{"formula": "ZrTiO4", "sg": "C2/m", "case": "(110) surface, 7.3 Å film", "xc": "SevenNet-0+D3(BJ) (machine-learned potential)", "surface energy γ [J/m²]": 0.8}
{"formula": "Hf2Te3S3", "sg": "Pm", "case": "atomically thin sheet, layer count 3", "xc": "PBE+D3(BJ)", "remark": "doubtful", "DOS within ~0.2 eV of EF [states/eV per atom]": 0.160}
{"formula": "CrSiTe3 (chromium silicon telluride)", "sg": "R-3", "case": "atomically thin sheet, thickness 1 layer", "xc": "LDA", "remark": "doubtful: the k-points may have missed a band edge, or a crossing of bands", "electron affinity [eV]": 4.7}
{"formula": "ZrTiN2Cl2", "sg": "Pmm2", "xc": "PBE+D3(BJ)", "cell parameter a [angstrom]": 3.394, "cell length b [angstrom]": 4.026, "c lattice constant [angstrom]": 7.921, "theoretical density [g/cm^3]": 3.651, "mean nearest-neighbour distance [angstrom]": 2.208, "mean interlayer distance [angstrom]": 7.921}
{"formula": "LuN (lutetium nitride)", "sg": "Fm-3m", "case": "(001) surface plane, 9.4 Å thick layer", "xc": "PBE", "VBM depth below vacuum [eV]": 3.2}
{"formula": "AlB2P3", "sg": "Cmc2_1", "case": "mercury substitutional on aluminum (HgAl), 1 out of 12", "xc": "AM05", "remark": "doubtful: it includes the strain energy of another functional's geometry", "substitution energy [eV]": 2.1}
{"formula": "Sn2GeSe6", "sg": "P-31m", "xc": "PBE+D3(BJ)", "ΔEf [eV/atom]": -0.3}
{"formula": "TaNb2N3", "sg": "Cm", "case": "C substituting for N (next to 3 Nb and 3 Ta), 1 in 18", "xc": "MACE-MPA-0 (machine-learned potential)", "substitution energy [eV]": 2.0}
{"formula": "Sn3ZnO4", "sg": "Pmm2", "case": "atomically thin sheet, layer count 2", "xc": "r²SCAN+D3(BJ)", "cleavage energy [J/m²]": 0.4}
{"formula": "(100)-oriented IrCoSi2 surface", "sg": "P2_1", "case": "9.1 Å thick layer", "xc": "PBEsol", "surface energy γ [J/m²]": 2.5}
{"formula": "CdSiAs2 (cadmium silicon arsenide)", "sg": "R3m", "xc": "PBE", "remark": "doubtful: it includes the strain energy of another functional's geometry", "ΔEf [eV/atom]": 0.0, "measured": "CdSiAs2 (I-42d): formation enthalpy -74.5 kJ/mol, or -0.193 eV/atom"}
{"formula": "HgTe (mercury telluride)", "sg": "I-4m2", "case": "(100) surface plane, 8.8 Å thick layer", "xc": "r²SCAN+rVV10", "DOS within ~0.2 eV of EF [states/eV per atom]": 0.353}
{"formula": "NbSnS4", "sg": "P-3m1", "case": "gallium substitutional on tin (GaSn), 1 out of 4", "xc": "PBE+D3(BJ)", "cell parameter a [angstrom]": 3.473, "c lattice constant [angstrom]": 11.30, "mean dopant–neighbour distance over the 6 closest atoms [angstrom]": 2.449, "change in average atomic volume [%]": -3.210}
{"formula": "HfZrO4 (HZO)", "sg": "Pc", "xc": "PBEsol", "ΔEf [eV/atom]": -3.6}
{"formula": "(100)-oriented TiTaO4 surface", "sg": "I-4m2", "case": "3.9 Å thick layer", "xc": "PBE", "mean nearest-neighbour distance [angstrom]": 1.906, "slab thickness d between the centres of the outermost atoms [angstrom]": 2.407, "min. internuclear distance [angstrom]": 1.842}
{"formula": "Pd", "sg": "Fm-3m", "case": "(111) surface, 8.9 Å film", "xc": "PBEsol", "DOS within ~0.2 eV of EF [states/eV per atom]": 2.223}
{"formula": "AlB2N3", "sg": "I-4m2", "xc": "HSE06@PBE", "calculated electronic band gap [eV]": 4.6}
{"formula": "Li16Nb2N8O", "sg": "R-3", "case": "neutral fluorine in an interstitial position (F_i), supercell of 27 atoms", "xc": "PBE", "net spin magnetisation per cell [Bohr magnetons]": 1, "highest spin moment of any atom [Bohr magnetons]": 0.104}
{"formula": "(100)-oriented YCu2 surface", "sg": "Imma", "case": "6.4 Å thick layer", "xc": "r²SCAN", "WF [eV]": 3.7}
{"formula": "TiN (titanium nitride)", "case": "niobium substitutional on titanium (NbTi), 1 out of 16", "xc": "PBE", "substitution energy [eV]": 1.5}
{"formula": "(10-11)-oriented Pt2Cu3 surface", "sg": "R-3m", "case": "4.6 Å thick layer", "xc": "PBE", "remark": "doubtful: it includes the strain energy of another functional's geometry", "surface energy γ [J/m²]": 2.0}
{"formula": "BiP2V3C6", "case": "atomically thin sheet", "xc": "r²SCAN", "remark": "doubtful", "electron affinity [eV]": 5.8}
{"formula": "BaReO3", "sg": "R-3m", "case": "ε_biaxial = +1.5%, strain plane (111) in the ordered-cell basis", "xc": "PBE", "DOS within ~0.4 eV of EF [states/eV per atom]": 0.586}
{"formula": "Ge11AsSi4", "sg": "Cm", "case": "middle pair", "xc": "LDA", "remark": "doubtful: it includes the strain energy of another functional's geometry", "pair association energy (negative favors association) [eV]": 0.061}
{"formula": "Hf3Ti3N4O6", "sg": "Amm2", "case": "phosphorus substitutional on oxygen (PO) (next to 1 Hf and 2 Ti), 1 out of 18", "xc": "PBE0+D3(BJ)", "calculated maximum bandgap in the neighbourhood of the Fermi energy [eV]": 2.266, "calculated energy gap between occupied and unoccupied states [eV]": 2.266, "net spin magnetisation per cell [Bohr magnetons]": 1, "highest spin moment of any atom [Bohr magnetons]": 0.384}
{"formula": "(110)-oriented α-cesium chloride surface", "sg": "Pm-3m", "case": "5.7 Å thick layer", "xc": "PBE", "surface energy γ [J/m²]": 0.2}
{"formula": "(10-10)-oriented anti-CdI2-type tantalum hemicarbide surface", "case": "8.0 Å thick layer", "xc": "rev-vdW-DF2", "DOS within ~0.2 eV of EF [states/eV per atom]": 0.836}
{"formula": "(001)-oriented S-phase MgCuAl2 surface", "case": "7.1 Å thick layer", "xc": "PBE+D3(BJ)", "remark": "doubtful: it includes the strain energy of another functional's geometry", "surface energy γ [J/m²]": 1.7}
{"formula": "(010)-oriented InGa3P4 surface", "sg": "Cm", "case": "9.8 Å thick layer", "xc": "MS2", "electron affinity [eV]": 4.3}
{"formula": "Ge2Si3", "sg": "Cm", "case": "neutral missing germanium atom (VGe) (next to 4 Si), supercell of 30 atoms", "xc": "vdW-DF-cx", "calculated energy gap between occupied and unoccupied states [eV]": 0.000}
{"formula": "(11-20)-oriented Mg2CdZnS4 surface", "sg": "R-3m", "case": "5.5 Å thick layer", "xc": "PBEsol", "calculated electronic band gap [eV]": 0.0}
{"formula": "Al2CO (aluminum monoxycarbide)", "sg": "P-6m2", "case": "neutral missing carbon atom (VC), supercell of 32 atoms", "xc": "r²SCAN+rVV10", "remark": "doubtful: the moment doesn't fit the electron count, so bands are partly filled on this k-mesh", "net spin magnetisation per cell [Bohr magnetons]": 1.125, "highest spin moment of any atom [Bohr magnetons]": 0.091}